Simulation summary

Compound	Case	Theory	Remark	Result
the aqueous cleavage of the Si-O bond of Si(CH3)(OH)2-OSi(OH)3 (a cluster model of a low-k organosilicate) by H3PO4	3 further explicit waters, etchant at 1 mol/L, associative path	ωB97M-V/SMD//B3LYP-D4	this method missed its lab check	Gibbs energy barrier at 25 °C (largest rise from the reactants or any minimum reached first) 85.0 kJ/mol; log10 of the Eyring rate per bond in s⁻¹ (25 °C, 1 mol/L of etchant) -2.1; log10 of the second-order Eyring rate constant per bond in L mol⁻¹ s⁻¹ (25 °C, dilute limit) -2.1
aqueous cleavage of the Sb-O bond of Sb(OH)2-OSb(OH)2 (a cluster model of the native oxide of a III-V compound of Sb) by HF	3 extra explicit H2O, [etchant] = 1 M, second alternative to the lowest path found, associative	ωB97M-V/C-PCM//B3LYP-D4	this method missed its lab check; rough, as a constrained structure stands in for a saddle	Gibbs energy barrier at 25 °C (largest rise from the reactants or any minimum reached first) 46.8 kJ/mol
aqueous-phase silicon–nitrogen bond scission by HF in silicon oxynitride modeled as the Si(OSiH3)3-NHSiH3 cluster	associative pathway, 3 additional explicit waters, etchant concentration 1 mol/L	LC-ωPBE-D3(BJ)/SMD//B3LYP-D4	this method missed its lab check; ωB97M-V's Si-N barriers are far below those from measured etch rates	Gibbs energy barrier at 25 °C (largest rise from the reactants or any minimum reached first) 59.8 kJ/mol; log10 of the Eyring rate per bond in s⁻¹ (25 °C, 1 mol/L of etchant) 2.3
the aqueous cleavage of the Si-N bond of Si(CH2SiH3)(OH)2-NHSiH3 (a cluster model of SiCN) by OH⁻	3 further explicit waters, etchant at 1 mol/L, associative path	ωB97M-V/SMD//B3LYP-D4	this method missed its lab check; ωB97M-V's Si-N barriers are far below those from measured etch rates	Gibbs energy barrier at 25 °C (largest rise from the reactants or any minimum reached first) 73.3 kJ/mol; log10 of the Eyring rate per bond in s⁻¹ (25 °C, 1 mol/L of etchant) -0.1; log10 of the second-order Eyring rate constant per bond in L mol⁻¹ s⁻¹ (25 °C, dilute limit) 1.8